Calculated properties

Sr4BiZrV6O22 [P1, triclinic] was studied in r2SCAN, where its modulus of rigidity equals 34 GPa and its Young's modulus E equals 89 GPa.

ScTa3O9 [C2/c, monoclinic] was studied in r²SCAN+rVV10, where its modulus of rigidity equals 19 GPa and its Young's modulus E equals 48 GPa.

ScGa3N4 [Cm] was studied in r2SCAN, where its modulus of rigidity equals 80 GPa and its Young's modulus E equals 208 GPa.

Sr6SnO8 [Fm-3m, cubic] was studied in r2SCAN, where its modulus of rigidity equals 55 GPa and its Young's modulus E equals 139 GPa.

BaRuP [P4/nmm, tetragonal] was studied in r2SCAN, where its modulus of rigidity equals 20 GPa and its Young's modulus E equals 52 GPa.

Within r²SCAN+rVV10, Cs2TeSe4 [C2/m, monoclinic] is found to have a modulus of rigidity of 10 GPa and a Young's modulus E of 25 GPa.

Within r2SCAN, Pt15AgB16 [Cm, monoclinic] is found to have a modulus of rigidity of 69 GPa and a Young's modulus E of 186 GPa.

Ti2Be2Ga [Cmmm, orthorhombic] was studied in r2SCAN, where its modulus of rigidity equals 94 GPa and its Young's modulus E equals 228 GPa.

BiCu3S4 [I-42m] was studied in r2SCAN, where its modulus of rigidity equals 19 GPa and its Young's modulus E equals 54 GPa.

Re3Se4Cl [P-1] was studied in r²SCAN+rVV10, where its modulus of rigidity equals 23 GPa and its Young's modulus E equals 56 GPa.

Within r²SCAN+rVV10, NaAsF6 (sodium hexafluoroarsenate) [Fm-3m, cubic] is found to have a modulus of rigidity of 11 GPa and a Young's modulus E of 30 GPa.

Ca23Hf4GeO32 [Cm] was studied in r2SCAN, where its modulus of rigidity equals 69 GPa and its Young's modulus E equals 169 GPa.

Ag2CdGeS4 [Pmn21, orthorhombic] was studied in r2SCAN, where its modulus of rigidity equals 16 GPa and its Young's modulus E equals 43 GPa.

Within r2SCAN, Hf15VO32 [P1] is found to have a modulus of rigidity of 108 GPa and a Young's modulus E of 274 GPa.

Within r2SCAN, Zr2Ti3Ge4 [Pnma, orthorhombic] is found to have a modulus of rigidity of 95 GPa and a Young's modulus E of 233 GPa.

Within r²SCAN+rVV10, diyttrium carbide electride is found to have a modulus of rigidity of 33 GPa and a Young's modulus E of 86 GPa.